{"formula": "Pt1 Rh2", "sg": "R32", "xc": "optB86b-vdW", "DOS near EF (about ±0.2 eV) [states/eV per atom]": 1.983}
{"formula": "Al4 Co2 Ir1 Ni1", "sg": "Pmmm", "case": "(001) in-plane biaxial strain of -2.25%, no out-of-plane cell relaxation", "xc": "r2SCAN", "DOS near EF (about ±0.2 eV) [states/eV per atom]": 0.284, "spin polarization ratio near the Fermi energy [%]": 27.14, "maximum atom-resolved spin moment [Bohr magnetons]": 0.738}
{"formula": "Ag2CuSn", "sg": "Pm", "case": "+3.6% uniaxial strain along [010]", "xc": "PBE", "DOS near EF (about ±0.2 eV) [states/eV per atom]": 0.286, "σ (uniaxial, tension positive) [GPa]": 1.887}
{"formula": "Al1 Re2 Sb1 Y2", "sg": "Amm2", "case": "constrained to the Y2Mn2AlSb lattice", "xc": "RPBE", "DOS near EF (about ±0.2 eV) [states/eV per atom]": 0.601}
{"formula": "C5 Ta4 W1", "sg": "R-3m", "case": "+1.5% equibiaxial strain in (0001)", "xc": "r2SCAN", "DOS near EF (about ±0.2 eV) [states/eV per atom]": 0.339, "elastic strain energy [meV/atom]": 9.091, "average in-plane normal stress (+ tensile, − compressive) [GPa]": 9.026}
{"formula": "Hf1 N3 Ti1 Zr1", "sg": "P3m1", "case": "+2.4% [11-20] uniaxial strain, lateral dimensions fixed", "xc": "AM05", "DOS near EF (about ±0.2 eV) [states/eV per atom]": 0.347}
{"formula": "Al1 As1 Ga1 N1", "sg": "R3m", "xc": "PBEsol", "DOS near EF (about ±0.2 eV) [states/eV per atom]": 0.336, "⟨vF⟩ [10⁵ m/s]": 6.364}
{"formula": "C1 Si2", "sg": "P3m1", "xc": "LAK", "DOS near EF (about ±0.2 eV) [states/eV per atom]": 0.121}
{"formula": "CoCuAl6", "sg": "P-6m2", "case": "at 2.5 GPa", "xc": "PBE", "remark": "doubtful", "DOS near EF (about ±0.2 eV) [states/eV per atom]": 0.374}
{"formula": "Cu2CdSnO4", "sg": "I4mm", "xc": "PBEsol", "DOS near EF (about ±0.2 eV) [states/eV per atom]": 0.391}
{"formula": "BaPt5", "sg": "P6/mmm", "case": "-0.5% biaxial strain in the (0001) plane", "xc": "PBE", "DOS near EF (about ±0.2 eV) [states/eV per atom]": 0.665, "elastic strain energy [meV/atom]": 0.779, "average in-plane normal stress (+ tensile, − compressive) [GPa]": -1.037}
{"formula": "Bi1 F2 K1 Sn2", "sg": "P-6m2", "case": "under 2 GPa pressure", "xc": "LDA", "DOS near EF (about ±0.2 eV) [states/eV per atom]": 0.373}